Simulation summary

MACE-MPA-0+D3(BJ) (machine-learned potential) run on Ce2SnO6 (P-3m1, No. 164) finished: ΔE_f = -2.99 eV atom⁻¹
MACE-MPA-0 (machine-learned potential) run on SrZnAl2As (P3m1, No. 156) finished: ΔE_f = -0.30 eV atom⁻¹
PBE run on Ta2NbCN2 (P3m1, No. 156) finished: ΔE_f = -0.88 eV atom⁻¹
PBEsol run on HfSnO4 (P-4m2) finished: ΔE_f = -2.57 eV atom⁻¹